Calculated properties

We ran r2SCAN on Hf segregated at the Σ5 (310)[001] symmetric tilt grain boundary in bcc Mo (Γ = 1/0.78 atoms/nm²) (remark: not checked against measurements) and found that its free-surface segregation energy, ΔE_seg^FS, relative to substitutional solute in bulk Mo, for the lowest-energy site on either fracture surface (negative = segregation favored) is -0.86 eV.